First-principles data

Q: What does ωB97M-V with measured sublimation enthalpies give for the reaction Mo(N(CH3)2)4(g) + 4 (CH3)2NNH2(g) → Mo(s) + 4 CH3NCH2(g) + 8 HCN(g) + 14 H2(g) (remark: this method missed its lab check)?
A: The enthalpy change of the reaction at 298 K is 10.73 eV.